First-principles data

Formula & Symmetry & System & Theory & Remark & Result & observed \\
\hline
HgIn4P4S & R3m & (11-20) surface, 8.3 Å film & DFT-HSE06 & - & EA 3.83 eV & - \\
ordered Rb$_{0.5}$K$_{0.5}$SbS$_{2}$ & C2 & (100) slab, 15.2 Å film & HISS & - & calculated lowest direct bandgap 2.745 eV & - \\
V11Mo & Immm & (001) surface, 12.6 Å film & DFT-r2SCAN & - & E$_{surf}$ 2.77 J/m^2 & - \\
Cu1 Ni2 Ru1 & R3m & - & DFT-HSE06 & doubtful: it includes the strain energy of another functional's geometry & E$_{f}$ 0.14 eV/atom & - \\
ordered Hf$_{0.75}$Ti$_{0.25}$TaSi & Amm2 & - & PET-OMAD-S (machine-learned potential) & - & Voigt–Reuss–Hill shear modulus 46.97 GPa; aggregate Young's modulus Y (VRH) 128.4 GPa; maximum phonon frequency at Γ (simulation cell) 365.7 cm-1; excess enthalpy over a mechanical mixture of I4/mmm TiTaSi and I4/mmm HfTaSi 7.186 meV atom⁻¹; Poisson's ratio from the Hill-averaged bulk and shear moduli 0.366; longitudinal sound speed in the polycrystalline material 4.411 km s⁻¹ & - \\
Hg5 S3 Se3 Zn1 & P3m1 & I replacing Se (site 1 of 3), 1 in 9 & MACE-MPA-0+D3(BJ) (machine-learned potential) & - & substitutional energy -0.29 eV & - \\
Co2 Si2 Zr1 & I4/mmm & Sr replacing Zr, 1 in 5 & vdW-DF2 & - & near-Fermi-level density of states (DOS, window half-width ≈ 0.4 eV) 0.589 states/eV per atom & - \\
silver orthosilicate (Ag$_{4}$SiO$_{4}$) & P4$_{2}$/n & (001) slab, 7.0 Å film & DFT-HSE06 & - & EA 5.56 eV & - \\
Fe2 S2 Tl1 & I4/mmm & - & DFT (LDA) & - & near-Fermi-level density of states (DOS, window half-width ≈ 0.4 eV) 0.504 states/eV per atom & - \\
Al & P4132 & (001) surface, 5.2 Å film & DFT-PBEsol & - & calculated energy band gap 0.00 eV & bulk Al (Fm-3m): band gap 0 eV (a metal, no gap) \\
ordered Ga$_{0.7}$Al$_{0.3}$ & C2/m & (110) slab, 15.3 Å film & SOGGA & - & E$_{vac}$ − E$_{F}$ 4.23 eV & - \\
gallium(III) nitride (GaN) & - & Na replacing Ga, 1 in 18 & DFT-r2SCAN & - & cell parameter a 3.209 Å; c 5.228 Å; average of the 4 shortest interatomic distances from the doping site 2.226 Å; atomic volume change ΔΩ/Ω$_{0}$ 1.994 % & - \\